With rev-vdW-DF2, we obtain for the band of the rock of CH3 bonded to N (the 3rd highest in wavenumber of 3 such; 4 modes per cell) at the reacting site after the step O-SiMe3* + ZrCp(NMe2)3 → O-Zr(C5H5)(NMe2)2* + SiMe3(NMe2) (earlier: SiMe3(NMe2) binds at O-H and loses NMe2 as HNMe2) on α-cristobalite SiO₂(101) with a single-silanol density of 4.9 nm⁻² (A_cell = 1.6 nm²) (remark: such values missed their lab check in r2SCAN+rVV10; the product may have lower forms) an ω_harm (intensity-weighted mean) of 1054 cm⁻¹.